DFT results

## Mo$_{4}$InSe$_{8}$ (F$\bar{4}$3m), [110] axis strained uniaxially by +3%
HSEsol results
remark: doubtful: the cells may differ in a second way, such as a distortion that only some of them made, so their differences needn't come from the stated change
maximum atom-resolved spin moment: 0.270 μ_B

## CaLaCrO$_{4}$ (Cmcm)
PBE+U results
maximum atom-resolved spin moment: 2.850 μ_B

## Y$_{2}$Cr$_{5}$Ga$_{9}$ (I4/mmm)
PBE results
maximum atom-resolved spin moment: 2.960 μ_B

## La2MnSnO6 (C2/m), +2% uniaxial strain along [100]
vdW-DF-cx+U results
maximum atom-resolved spin moment: 4.557 μ_B